Calculated properties

Formula & Space group & Case & Method & Remark & Result \\
\hline
L12 TaRh3 & - & r2SCAN structure & LAK + Boltzmann transport with a constant mean free path & the same calculation in r2SCAN missed its lab check & 295 K Hall concentration (unsigned, from the mean Hall coefficient) 6.09 ×10²² cm⁻³; Hall mobility μ_H at 295 K per nanometer of mean free path 1.00 cm²/(V s) \\
superlattice built from repeated rutile TiO2/SnO2 (001) bilayers & - & 3 and 3 cation planes in turn, stress-free, space group Amm2, the ideal rutile cell's axes a ≤ b & DFT-PBEsol & the same calculation in r2SCAN+rVV10 missed its lab check; the cell is polar, so this may be a frozen ferroelectric's response; undoped rutile TiO2 comes out much too soft & soft-mode wavenumber along a 60 cm⁻¹; soft-mode frequency (E ∥ b) 60 cm⁻¹; c-axis soft-mode frequency 138 cm⁻¹; proportion of the ionic dielectric response along a arising from the soft phonon 0.58; soft-mode share of the b-axis lattice permittivity 0.58; ratio of the soft-mode dielectric strength to the ionic permittivity along c 0.10 \\
bare Mo(110) surface & - & C atom (bonded to H, 2 C and Zr; one of 5 alike) of intact adsorbed ZrCp(NMe2)3, coverage 0.89 per nm² & r2SCAN+rVV10 & - & r(C-H) 1.08 Å; C-C bond length (min) 1.41 Å; largest bonded C–C distance 1.42 Å; r(C-Zr) 2.64 Å; z − z(top heavy atom of the adsorbate-free surface) 5.3 Å \\
quartz (SiO2) & P3221, trigonal & iridium-on-silicon substitution (Ir_Si), net spin 1 μB at charge +2 and 0 μB at charge +1 & HISS & such values missed their lab check & vertical photoluminescence energy for electron capture at charge +2 7.27 eV; vertical photoionisation energy for hole release from charge state +2 1.70 eV \\
gaseous Al(iPr-amd)(CH3)2 & - & 10 Pa in 100 Pa of N2, iPr-amd: N,N'-diisopropylacetamidinate & unimolecular rate theory on ωB97M(2)//PBE0-D3(BJ) & the same calculation in ωB97M-V missed its lab check on main-group rates & common logarithm of the upper bound to the total one-step unimolecular thermal decomposition rate in s⁻¹ at 100 °C -22.2; common logarithm of the upper bound to the total one-step unimolecular thermal decomposition rate in s⁻¹ at 200 °C -14.6; common logarithm of the upper bound to the total one-step unimolecular thermal decomposition rate in s⁻¹ at 300 °C -9.6; common logarithm of the upper bound to the total one-step unimolecular thermal decomposition rate in s⁻¹ at 400 °C -5.8; temperature giving an upper bound of 0.01 s⁻¹ on the total first-order rate constant for one-step unimolecular decomposition 525 °C \\
a-GaZnO (Ga:Zn = 5:1) & - & O atom (bonded to 3 Ga at 1.85 to 1.99 Å) (the lower in coupling of 2 such), defect-free, quenched sample 1 & r2SCAN with semicore states & such values missed their lab check; a learned potential made the glass & C_Q (e²qQ/h) of ¹⁷O 5.60 MHz \\
Ir(111), with a quarter layer of O in fcc hollows (2×2) & - & surface O atom (bonded to 3 Ir, and to Hf of the adsorbate; 0.1 Å above the adsorbate-free surface's top heavy atom) beside intact adsorbed HfCl4, coverage 0.98 per nm² & PBEsol ΔSCF on r2SCAN+rVV10 geometries & its lab check passed, but had no case like this & O 1s binding energy (referenced to the Fermi level, calibrated to one measured line) 530.77 eV \\
gas-phase dissociation SeH(NMe2) → SeH + NMe2 & - & - & ωB97M-V//ωB97X-D3(BJ) & not checked against measurements & bond strength (BDE, 0 K) 1.97 eV \\
bare GaAs(110) & - & Cl atom (bonded to Ga of the surface) of reacted SiCl4 (split into Cl3Si (on As) and Cl (on Ga)), coverage 0.74 per nm² & r2SCAN on r2SCAN+rVV10 geometries & other products may be lower & ground-state Bader charge of Cl -0.61 e; QTAIM charge of Cl in the presence of the core hole, including the hole's charge 0.06 e; change in adsorbate Bader electron population from the ground state to the core-hole state (overestimates electron transfer) 0.25 \\
Sc-doped wurtzite GaN with Sc on 33.3% of cation sites & - & (0001) film at +2% biaxial strain, one quasi-random Ga32Sc16N48 cell & DFT-r2SCAN & the same calculation in r2SCAN+rVV10 missed its lab check & ε∞ (E ⊥ c) 5.84; ε∞ (E ∥ c) 5.99 \\
Ga-doped wurtzite Al0.75Sc0.25N with Ga on 33.3% of cation sites & - & stress-free, one quasi-random Al20Ga16Sc12N48 cell & r2SCAN+rVV10 & this method missed its lab check & ε∞ (E ⊥ c) 5.16; ε∞ (E ∥ c) 5.34 \\
polar o-Hf0.5Zr0.5O2 with 12.5% of the cations replaced by Sc and 3.12% of the O sites left vacant as compensation & - & (001) film at +2% biaxial strain, one quasi-random Hf14Zr14Sc4O62 cell, single domain, axis 1 the long one and 3 along the polarization as counted from fluorite & r2SCAN+rVV10 & not checked against measurements & d33,f (clamped film, out-of-plane) -4.27 pm/V \\